Calculated properties

Q: What does PET-OMAD-S (machine-learned potential) give for ordered In0.875Al0.125N [Pm] (-0.5% equibiaxial strain in (001))?
A: The energy relative to the unstrained cell is 0.613 meV/atom and the mean in-plane stress, positive in tension is -1.311 GPa.

Task: estimate the GGA-PBE result for Ga6AsSb5 [Cm] (+2.25% [001]/[010] shear strain).
Answer: energy relative to the unstrained cell 0.939 meV/atom and shear stress 0.477 GPa

Q: What does PET-OMAD-S (machine-learned potential) give for an isolated sheet of platinum diselenide (strained +1.2% along both in-plane axes)?
A: The energy relative to the unstrained cell is 2.465 meV/atom and the mean in-plane stress, positive in tension is 0.827 N/m.

Task: estimate the GGA-PBEsol result for BaZrO3 [I4/mcm] (-1.5% uniaxial strain along [001]).
Answer: energy relative to the unstrained cell 2.991 meV/atom and uniaxial stress, positive in tension -4.362 GPa

Q: What does GGA-PBE give for the copper cadmium tin oxide Cu2CdSnO4 [C2/m] (-1.5% equibiaxial strain in (001))?
A: The energy relative to the unstrained cell is 4.718 meV/atom and the mean in-plane stress, positive in tension is -3.208 GPa.

Task: estimate the CHGNet 0.3.0 (machine-learned potential) result for CeB3C3 [R3m] (-1.5% equibiaxial strain in (0001)) (remark: doubtful: it relaxed to a cell whose proportions differ from the given one's by over 8%).
Answer: energy relative to the unstrained cell 1.210 meV/atom and mean in-plane stress, positive in tension -1.344 GPa

Task: estimate the r²SCAN+D3(BJ) result for ordered Zr0.5Ti0.5Se2 [P2/m] (-1.5% equibiaxial strain in (100)).
Answer: energy relative to the unstrained cell 5.083 meV/atom and mean in-plane stress, positive in tension -2.148 GPa

Q: What does GFN1-xTB (tight binding) give for Ti2C [Fd-3m] (+1.6% biaxial strain in the (110) plane, other dimensions held)?
A: The energy relative to the unstrained cell is 10.41 meV/atom and the mean in-plane stress, positive in tension is 6.863 GPa.

Q: What does PET-MAD-S 1.6+D3(BJ) (machine-learned potential) give for Ga3In5Se6S2 [P3m1] (ε_[0001] = -0.8%, uniaxial)?
A: The energy relative to the unstrained cell is 0.226 meV/atom and the uniaxial stress, positive in tension is -0.344 GPa.

Q: What does PET-MAD-S 1.6 (machine-learned potential) give for the lanthanum zirconium oxide La4Zr3O12 [R-3] (+1.6% equibiaxial strain in (10-10))?
A: The energy relative to the unstrained cell is 4.776 meV/atom and the mean in-plane stress, positive in tension is 3.418 GPa.

Q: What does GGA-PBE give for wurtzite zinc(II) selenide [P63mc] (biaxially strained by +2% in the (0001) plane, cell otherwise fixed)?
A: The energy relative to the unstrained cell is 7.100 meV/atom and the mean in-plane stress, positive in tension is 2.479 GPa.

Q: What does GGA-PBE give for HfGeSi2O8 [I-4m2] (biaxially strained by +1.6% in the (001) plane, cell otherwise fixed)?
A: The energy relative to the unstrained cell is 6.195 meV/atom and the mean in-plane stress, positive in tension is 5.607 GPa.

Q: What does PET-OMAD-S (machine-learned potential) give for ordered Ga0.5Al1.5O3 [R3] (under uniaxial strain of +2% in the [11-20] direction, other dimensions fixed)?
A: The energy relative to the unstrained cell is 4.665 meV/atom and the uniaxial stress, positive in tension is 8.318 GPa.

Q: What does GGA-PBE give for iron sesquioxide [R-3c] (under uniaxial strain of -3% in the [0001] direction, other dimensions fixed) (remark: doubtful)?
A: The energy relative to the unstrained cell is 9.894 meV/atom.

Q: What does DFT-LDA give for indium monotelluride [P-6m2] (+1.5% equibiaxial strain in (0001))?
A: The energy relative to the unstrained cell is 2.231 meV/atom and the mean in-plane stress, positive in tension is 0.768 GPa.

Q: What does PET-OMat-S (machine-learned potential) give for ordered Mg0.75Zn0.25O [Pmm2] (+1.5% equibiaxial strain in (010))?
A: The energy relative to the unstrained cell is 3.472 meV/atom and the mean in-plane stress, positive in tension is 3.110 GPa.

Task: estimate the GGA-PBEsol result for ScInAlN3 [I4mm] (+1.5% biaxial strain in the (001) plane, other dimensions held).
Answer: energy relative to the unstrained cell 6.576 meV/atom and mean in-plane stress, positive in tension 6.303 GPa

Task: estimate the MACE-MPA-0 (machine-learned potential) result for intermetallic NbW2 [Fmmm] (biaxially strained by +2.4% in the (001) plane, cell otherwise fixed).
Answer: energy relative to the unstrained cell 38.83 meV/atom and mean in-plane stress, positive in tension 14.34 GPa

Task: estimate the PET-OMat-S (machine-learned potential) result for ordered PdSe0.75S1.25 [R3] (+2% equibiaxial strain in (10-10)).
Answer: energy relative to the unstrained cell 3.675 meV/atom and mean in-plane stress, positive in tension 1.704 GPa

Task: estimate the PET-OMat-S (machine-learned potential) result for intermetallic MnCoNi2 [Pmmm] (ε_[100] = -1.2%, uniaxial).
Answer: energy relative to the unstrained cell 0.847 meV/atom and uniaxial stress, positive in tension -2.067 GPa

Task: estimate the MACE-MPA-0 (machine-learned potential) result for nickel chromite [Fd-3m] (ε_[001] = -0.75%, uniaxial).
Answer: energy relative to the unstrained cell 0.325 meV/atom and uniaxial stress, positive in tension -1.290 GPa

Q: What does GFN1-xTB (tight binding) give for ordered Hf0.25Ti0.75O2 [Cm] (-3.6% equibiaxial strain in (001))?
A: The energy relative to the unstrained cell is 25.52 meV/atom and the mean in-plane stress, positive in tension is -10.55 GPa.

Q: What does MACE-MPA-0 (machine-learned potential) give for intermetallic CoAuAl3 [P3m1] (ε_[0001] = -1%, uniaxial)?
A: The energy relative to the unstrained cell is 1.072 meV/atom and the uniaxial stress, positive in tension is -2.275 GPa.

Task: estimate the PET-MAD-S 1.6 (machine-learned potential) result for the titanium niobium aluminum carbide TiNbAlC [P-6m2] (ε_[0001] = +2%, uniaxial).
Answer: energy relative to the unstrained cell 3.571 meV/atom and uniaxial stress, positive in tension 4.213 GPa

Q: What does PET-MAD-S 1.6+D3(BJ) (machine-learned potential) give for B1 zinc(II) oxide (-1% equibiaxial strain in (001))?
A: The energy relative to the unstrained cell is 1.593 meV/atom and the mean in-plane stress, positive in tension is -2.738 GPa.

Task: estimate the GGA-PBE result for ordered Mg0.2Cd0.8Te [Imm2] (+2.4% equibiaxial strain in (010)) (remark: doubtful).
Answer: energy relative to the unstrained cell 7.093 meV/atom

Q: What does PET-OMAD-S+D3(BJ) (machine-learned potential) give for the magnesium tin oxide MgSnO2 [Imma] (under uniaxial strain of -3.6% in the [010] direction, other dimensions fixed)?
A: The energy relative to the unstrained cell is 14.64 meV/atom and the uniaxial stress, positive in tension is -8.440 GPa.

Q: What does SevenNet-0+D3(BJ) (machine-learned potential) give for ZrGeSi2O8 [I-4] (biaxially strained by +1.5% in the (001) plane, cell otherwise fixed)?
A: The energy relative to the unstrained cell is 6.784 meV/atom and the mean in-plane stress, positive in tension is 7.561 GPa.

Q: What does SevenNet-l3i5 (machine-learned potential) give for the calcium manganese telluride CaMnTe2 [C2/m] (ε_[010] = -1.5%, uniaxial)?
A: The energy relative to the unstrained cell is 1.053 meV/atom and the uniaxial stress, positive in tension is -0.783 GPa.

Task: estimate the r2SCAN meta-GGA result for NaRbH2O2 [Pm] (+2% equibiaxial strain in (001)).
Answer: energy relative to the unstrained cell 1.729 meV/atom and mean in-plane stress, positive in tension 0.830 GPa

Task: estimate the revTPSS result for Ru4Ge3C [R3] (under uniaxial strain of +1.5% in the [0001] direction, other dimensions fixed).
Answer: energy relative to the unstrained cell 3.325 meV/atom and uniaxial stress, positive in tension 5.321 GPa

Task: estimate the r2SCAN meta-GGA result for tantalum arsenide [I41md] (+3% equibiaxial strain in (110)).
Answer: energy relative to the unstrained cell 37.64 meV/atom and mean in-plane stress, positive in tension 10.86 GPa